Simulation summary

| crystal | space group | system | functional | remark | result |
|---|---|---|---|---|---|
| Ti₂Pd₃NiGe₃ | Amm2 | under biaxial strain of -1.5% in the (001) plane | PET-MAD-S 1.6 (machine-learned potential) | - | E_strained − E_unstrained 4.874 meV atom⁻¹; mean in-plane normal stress in the tension-positive convention -3.435 GPa |
| MnFeGe | Pmmn | under biaxial strain of +2.4% in the (001) plane | MACE-MPA-0 (machine-learned potential) | - | E_strained − E_unstrained 11.13 meV atom⁻¹; mean in-plane normal stress in the tension-positive convention 5.319 GPa |
| ordered Sn₀.₈Ge₀.₂S₀.₈Se₁.₂ | P3m1 | uniaxial strain ∥ [0001]: +3.6%, transverse dimensions constant | rev-vdW-DF2 | - | E_strained − E_unstrained 2.112 meV atom⁻¹; stress along the uniaxial loading direction (positive for tension) 0.812 GPa |
| Pd₂NiSn₄ | R3̄m | uniaxial strain ∥ [11̄00]: +4.5%, transverse dimensions constant | PET-OMat-S (machine-learned potential) | - | E_strained − E_unstrained 13.83 meV atom⁻¹; stress along the uniaxial loading direction (positive for tension) 4.510 GPa |
| Ca2Ni2O5 | P4/mmm | +3.6% biaxial strain in the (110) plane | PET-OMAD-S (machine-learned potential) | - | E_strained − E_unstrained 22.36 meV atom⁻¹; mean in-plane normal stress in the tension-positive convention 8.643 GPa |
| rock-salt YN | Fm-3m | +2.25% shear strain between [001] and [110] | r2SCAN | - | E_strained − E_unstrained 3.049 meV atom⁻¹; shear stress τ 2.960 GPa |
| gamma-MoNi₃ | - | under biaxial strain of +1.2% in the (010) plane | PET-OMat-S (machine-learned potential) | - | E_strained − E_unstrained 4.203 meV atom⁻¹; mean in-plane normal stress in the tension-positive convention 4.696 GPa |
| Te₂SeSO₈ | Cm | uniaxial strain ε = -0.5% along [010] | PBEsol | - | E_strained − E_unstrained 0.330 meV atom⁻¹; stress along the uniaxial loading direction (positive for tension) -1.163 GPa |
| NbV₂Si | Ama2 | under biaxial strain of +1% in the (100) plane | PET-MAD-S 1.6 (machine-learned potential) | - | E_strained − E_unstrained 2.393 meV atom⁻¹; mean in-plane normal stress in the tension-positive convention 2.719 GPa |
| PdAuIn | I4mm | uniaxial strain ∥ [001]: -2.25%, transverse dimensions constant | PET-OMAD-S (machine-learned potential) | - | E_strained − E_unstrained 5.241 meV atom⁻¹; stress along the uniaxial loading direction (positive for tension) -4.518 GPa |
| ordered In₀.₂Ga₀.₈P₀.₈Sb₀.₂ | Imm2 | under biaxial strain of +1% in the (001) plane | r2SCAN | - | E_strained − E_unstrained 1.743 meV atom⁻¹; mean in-plane normal stress in the tension-positive convention 1.234 GPa |
| Co₄FePtNi₁₂ | P1̄ | uniaxial strain ε = -1% along [100] | MACE-MPA-0 (machine-learned potential) | - | E_strained − E_unstrained 0.972 meV atom⁻¹; stress along the uniaxial loading direction (positive for tension) -2.757 GPa |
| corundum-type In₂O₃ | R3̄c | sheared by +1.5% between the [0001] and [11̄00] axes | MACE-MPA-0 (machine-learned potential) | - | E_strained − E_unstrained 0.557 meV atom⁻¹; shear stress τ 0.897 GPa |
| Y₆C₂N | C2/m | under biaxial strain of +1.5% in the (010) plane | SevenNet-l3i5 (machine-learned potential) | - | E_strained − E_unstrained 4.220 meV atom⁻¹; mean in-plane normal stress in the tension-positive convention 1.958 GPa |
| Ga₄BPAs₄ | Imm2 | under biaxial strain of +1% in the (100) plane | PBEsol | - | E_strained − E_unstrained 2.219 meV atom⁻¹; mean in-plane normal stress in the tension-positive convention 1.755 GPa |
| chalcopyrite AgGaSe₂ | I4̄2d | sheared by +0.75% between the [110] and [001] axes | PET-OMAD-S (machine-learned potential) | - | E_strained − E_unstrained 0.110 meV atom⁻¹; shear stress τ 0.166 GPa |
| C₁₆H₂₄Cl₂N₂O₄ | P1̄ | under biaxial strain of +2% in the (001) plane | rVV10 | - | E_strained − E_unstrained 0.456 meV atom⁻¹; mean in-plane normal stress in the tension-positive convention 0.393 GPa |
| ε1-Cu₃Ge | - | uniaxial strain ε = +1% along [100] | PET-MAD-S 1.6 (machine-learned potential) | - | E_strained − E_unstrained 0.473 meV atom⁻¹; stress along the uniaxial loading direction (positive for tension) 1.243 GPa |
| BaMg₂AgSi | I4mm | under biaxial strain of +1% in the (001) plane | r2SCAN | - | E_strained − E_unstrained 1.073 meV atom⁻¹; mean in-plane normal stress in the tension-positive convention 0.750 GPa |
| MgPbSn₂Se₄ | P2/m | sheared by +3.6% between the [100] and [010] axes | LDA | - | E_strained − E_unstrained 3.144 meV atom⁻¹; shear stress τ 1.107 GPa |
| TiNbN₂ | P4/mmm | under biaxial strain of -0.8% in the (001) plane | PBEsol | doubtful | E_strained − E_unstrained 3.077 meV atom⁻¹ |
| Ag₄Mg₅Tl | P4/mmm | biaxially strained by +4.5% in the (001) plane, cell otherwise fixed | PET-OMat-S (machine-learned potential) | - | E_strained − E_unstrained 26.32 meV atom⁻¹; mean in-plane normal stress in the tension-positive convention 4.271 GPa |
| TiSn₃S₆Se₂ | C2 | under biaxial strain of +0.8% in the (100) plane | PBEsol | - | E_strained − E_unstrained 0.437 meV atom⁻¹; mean in-plane normal stress in the tension-positive convention 0.432 GPa |
| ordered K₀.₅Rb₀.₅UO₃ | Fm3̄m | uniaxial strain ε = +3% along [111] | MACE-MPA-0 (machine-learned potential) | - | E_strained − E_unstrained 5.922 meV atom⁻¹; stress along the uniaxial loading direction (positive for tension) 3.888 GPa |
| ordered Ti₀.₇₅Hf₀.₂₅C | Cmmm | biaxially strained by -3% in the (001) plane, cell otherwise fixed | GFN1-xTB (tight binding) | - | E_strained − E_unstrained 34.96 meV atom⁻¹; mean in-plane normal stress in the tension-positive convention -19.59 GPa |
| ordered Sc₀.₆In₀.₄N | Immm | under biaxial strain of -1.5% in the (100) plane | PBEsol | - | E_strained − E_unstrained 7.239 meV atom⁻¹; mean in-plane normal stress in the tension-positive convention -6.722 GPa |
| cubic CsPbCl₃ | Pm3̄m | under biaxial strain of -0.5% in the (001) plane | PBEsol | - | E_strained − E_unstrained 0.463 meV atom⁻¹; mean in-plane normal stress in the tension-positive convention -0.335 GPa |
| delafossite ScCuO2 | R-3m | +3% biaxial strain in the (0001) plane | PBEsol+U | - | E_strained − E_unstrained 15.04 meV atom⁻¹; mean in-plane normal stress in the tension-positive convention 6.376 GPa |
| TiBr₂I₂ | Cmmm | sheared by +1.8% between the [001] and [100] axes | MACE-MPA-0+D3(BJ) (machine-learned potential) | doubtful: it relaxed to a cell whose proportions differ from the given one's by over 8% | E_strained − E_unstrained 0.252 meV atom⁻¹; shear stress τ 0.140 GPa |
| 3R-CuAlO₂ | - | uniaxial strain ε = +1% along [0001] | PET-MAD-S 1.6 (machine-learned potential) | - | E_strained − E_unstrained 1.640 meV atom⁻¹; stress along the uniaxial loading direction (positive for tension) 5.321 GPa |
| Mg2ZrTiO6 | R3 | -2.4% biaxial strain in the (11-20) plane | CHGNet 0.3.0 (machine-learned potential) | - | E_strained − E_unstrained 8.952 meV atom⁻¹; mean in-plane normal stress in the tension-positive convention -5.510 GPa |
| Cs₂FeBrF₆ | I4/mmm | uniaxial strain ε = -2.4% along [110] | MACE-MPA-0 (machine-learned potential) | - | E_strained − E_unstrained 1.241 meV atom⁻¹; stress along the uniaxial loading direction (positive for tension) -0.812 GPa |